Within r²SCAN+rVV10, rubidium bismuth neptunium telluride (Rb3Bi2NpTe6) (C2/m) is found to have a net magnetization of 0.0 μB/atom. the Eu-Mg-Pd compound EuMgPd (Pnma) was studied in r2SCAN meta-GGA, where its ⟨q_Bader⟩(Eu) equals 1.17 e, its ⟨q_Bader⟩(Mg) equals 1.29 e and its ⟨q_Bader⟩(Pd) equals -2.46 e.